Simulation summary

According to HSE06 on r²SCAN geometries, an O atom (bonded to 2 In, 1 Ga and 1 Zn; to 1 In, 1 Ga and 1 Zn without the defect; 2.72 Å from the defect) at an O vacancy (charge +2; the missing O was bonded to 1 In and 2 Zn; nearest metals Zn at 2.2 Å, In at 2.4 Å, Zn at 3.0 Å, Ga at 3.1 Å and Ga at 3.2 Å) in low-density amorphous InGaZnO4 (5.24 g/cm³) (remark: such values missed their lab check; a learned potential made the glass) has a nuclear quadrupole coupling constant C_Q of ¹⁷O of 3.08 MHz.

At the transition-state theory on r²SCAN+rVV10 level, the reaction Ru(C6H6)(chd) → Ru(C6H6)* + chd (Ru(C6H6)(chd) = (benzene)(1,3-cyclohexadiene)ruthenium) at a full inhibitor layer of acetic acid (bound by AcOH + OH* → C2H3O2* + H2O; 3.4 per nm²) on amorphous SiO2 with 4.1 OH/nm² (cell footprint 1.45 nm², gas pressure set to 10 Pa) (remark: not checked against measurements; from a constrained structure, not a true saddle; one patch of a glass that a learned potential made; the constraint may raise the top; the products lie above the transition state; the separated products may be too high; the slab has a lower form; with estimated vibrations) shows a log10 of the net rate per site in s⁻¹ at 150 °C, ignoring competing reactions of -28.7, a log10 of the net rate per site in s⁻¹ at 250 °C, ignoring competing reactions of -22.8 and a log10 of the net rate per site in s⁻¹ at 350 °C, ignoring competing reactions of -19.2.

At the optB88-vdW//rev-vdW-DF2 level, the surface reaction (CH3)3CNH2(a) → (CH3)3CNH(a) + H(a) on the N termination of ε-TaN(10-11) (remark: not checked against measurements) shows a reaction energy E_rxn, non-interacting separate adsorbates of -1.12 eV.

According to HISS + one-dimensional multiphonon theory with HSE06 coupling, H at an interstitial site neighboring a N substitutional on O in monoclinic hafnium oxide (4-coordinate O site, mean O–Hf bond length 2.20 Å, spin-only moments 1 μB (charge -1) and 0 μB (charge -2), charge -1 in a higher-lying local minimum) (remark: one charge is never the lowest (negative U); the pair isn't bound at some charges; one vibration describes it poorly; depends on where the coupling is taken; such values missed their lab check badly, and real capture can be far faster) has a direct NMP electron capture cross section, 300 K, charge state -1 of 6.7e-19 cm².

At the ωB97M-V/C-PCM//B3LYP-D4 level, the aqueous cleavage of the Si-O bond of Si(SiH3)3-OH (a cluster model of silicon) by HF2⁻ (with 3 extra explicit water molecules and 1 M etchant, via a direct route with no adduct, other than the lowest route identified) (remark: this method missed its lab check) shows an activation free energy at 25 °C (largest rise from the reactants or any earlier minimum) of 65.0 kJ mol⁻¹.

At the rev-vdW-DF2 level, ring cleavage of surface-bound cyclo[CCCH2CH2CH(O)CH] to give the open-chain species CCH2CH2CH(O)CHC* on Ru(0001) shows a C···C distance in the TS, breaking bond of 1.90 angstrom, a magnitude of the imaginary frequency at the transition state in the rigid-slab approximation of 352 cm-1, a total net Bader charge of the adsorbed species in the TS geometry of -1.21 e and a zero-point energy correction to the forward activation energy of -0.04 eV.

According to r²SCAN+rVV10, the removal of one surface atom as SiF(g) on Si(100)-(2×1) passivated with one H per dimer atom, in which 3.4 H/nm² have been swapped for F (surface area of 1.18 nm² per cell) (remark: not checked against measurements; an upper bound) has a removal energy at the easiest site found, with any ligands taken from the surface of 6.25 eV.

At the CCSD(T) with measured sublimation enthalpies level, the reaction Mo(CH2CHCHCH2)3(g) + 3/2 (CH3)2NNH2(g) → Mo(s) + 3/2 CH3NCH2(g) + 21/4 C2H4(g) + 3/2 HCN(g) shows a ΔrH(298 K) of 1.10 eV.

At the r²SCAN+rVV10 on rescaled rev-vdW-DF2 geometries level, Cl in place of one Si atom 4.4 Å below the Co/Si-terminated CoSi(100) surface (remark: the same calculation in rev-vdW-DF2 missed its lab check on pure metals; the slab may have a lower magnetic state; the clean slab may be magnetic; run without spin, though it may be magnetic) shows a formation energy of substitutional Cl on the Si site relative to HCl(g) − 1/2 H2(g) and Si(s) of 5.48 eV.

At the optB88-vdW//rev-vdW-DF2 level, the reaction RhCp(CO)2* → Rh(cyclo[CCHCHCHCH])(CO)2* + H* on Rh(111) precovered with 5.1 O per nm² (1.57 nm² cell) (remark: the same calculation in rev-vdW-DF2 missed its lab check on clean surfaces' barriers) shows an intrinsic activation energy of the surface step, from the adsorbed reactant of 1.28 eV, a transition-state energy referenced to the vapour-phase reactant of -1.50 eV and an ETS(covered) − ETS(clean), both relative to the gas phase of 0.92 eV.

According to RPBE ΔSCF on r²SCAN+rVV10 geometries, a surface Ni atom (bonded to H and 4 Si; 0.1 Å above the adsorbate-free surface's top heavy atom; one of 2 alike) beside reacted SiH(NMe2)3 (split into C6H18N3Si (on Si) and H (on Ni)) on bare NiSi(010), in the setting Pnma, whose b is the shortest axis (coverage 0.89 per nm²) (remark: its lab check passed, but had no case like this; the thin slab distorts; the surface is metastable, as it has a lower form; other products may be lower) has a ΔEB(Ni 2p3/2) relative to the substrate line of -0.62 eV.

According to HSE06 + transition-state theory with r²SCAN prefactors, an interstitial H2 in amorphous InGaZnO_x (In:Ga:Zn = 4:1:1) (sites beside voids, averaged) (remark: a learned potential made the glass; not checked against measurements) has a decimal logarithm of the lowest-barrier H2 hopping rate per second at 100 °C, charge 0 of -1.0, a decimal logarithm of the lowest-barrier H2 hopping rate per second at 250 °C, charge 0 of 2.8 and a decimal logarithm of the lowest-barrier H2 hopping rate per second at 400 °C, charge 0 of 4.9.

According to PBE0-D3(BJ)//ωB97X-D3(BJ), dissociative electron attachment to gas-phase RuBr2(CO)3 producing RuBr2(CO)2⁻ and CO (remark: not checked against measurements) has a thermodynamic threshold energy at 0 K of -1.78 eV.

At the LAK + Landauer transport level, the C54 TiSi2(001) / 4 atomic planes of Mo2N (fcc metal with ordered N in half of its octahedral holes)(001) / C54 TiSi2(001) junction (layer sequence from the bottom, lattice-matched with 7:8:7 surface cells, maximum strain of 2%, close-packed rows rotated 14° and 14°, each relative to the crystal below, lattice parameters a < b < c) (remark: the same calculation in r2SCAN missed its lab check on sharp joins of pure metals; an idealized interface) shows a RA of 4.26 fΩ m², an average probability of electron reflection of 69.4 % and an areal Landauer conductance of 0.1632 ×10¹⁵ S/m².

According to harmonic transition-state theory on r²SCAN+rVV10//rev-vdW-DF2, the reaction cyclo[C(CH2CH3)CH2CH2CHCH]* → EtCpH* + H* on Co(0001) (EtCpH: 1-ethylcyclopentadiene) (remark: the same calculation in rev-vdW-DF2 missed its lab check on barriers) has a decadic logarithm of the forward rate coefficient in s⁻¹ at 200 °C of 10.6, a decadic logarithm of the forward rate coefficient in s⁻¹ at 300 °C of 11.1, a decadic logarithm of the forward rate coefficient in s⁻¹ at 400 °C of 11.4 and a common logarithm of the rate constant of the back reaction in s⁻¹ per site, at 300 °C and unit coverages of 6.4.

According to r²SCAN+rVV10, the reaction Si-N + H2O → Si-OH + H-N of one molecule with one Si-N bond in Si-rich hydrogenated amorphous silicon nitride (a-SiN:H, 13 at.% H, Si52N56H16 supercell) (at one 1.75 Å bond picked as typical, with the attacked Si bonded to 1 H and 3 N, and the leaving N to 3 Si at angles of 108° and 125° to the bond, before the molecule comes) (remark: the glass is a bond-switching model) has a QTAIM charge of the attacked Si center of 3.00 e and a net Bader charge on the departing N of -2.33 e.

According to transition-state theory on rev-vdW-DF2//r²SCAN+rVV10, bis(cyclopentadienyl)dihydridomolybdenum adsorbed on a full inhibitor layer of acetic acid (bound by AcOH → C2H3O2* + ½ H2; 7.4 per nm²) on bare tungsten(110) (cell footprint 1.48 nm², gas pressure set to 10 Pa) (remark: not checked against measurements; with estimated vibrations) has a base-10 logarithm of the equilibrium fractional coverage of the intact adsorbate at 250 °C, without reactions of -9.8.

According to RPBE ΔSCF on r²SCAN+rVV10 geometries, a C atom (bonded to 2 O, and to Ni of the surface) of intact adsorbed CO2 on bare NiAl(110) (coverage 1.08 per nm²) (remark: its lab check passed, but had no case like this; at best metastable, as a reacted form is lower) has a binding energy of the C 1s photoemission line (zero at the Fermi level, calibrated using one measured line) of 286.57 eV.

At the RPBE//rev-vdW-DF2 level, the reaction Si3H8* → SiH3SiH2SiH2* + H* on Si-terminated tetragonal MoSi2(112) precovered with 16.9 Si per nm² (1.24 nm² cell) (remark: the surface itself rearranges; the layer rearranges into a lower form than its reference; the layer has a lower arrangement that the search missed; counts from the reactant's rearranged layer; the reactant is unbound in this method, so this means little) shows an intrinsic activation energy of the surface step, from the adsorbed reactant of 0.65 eV.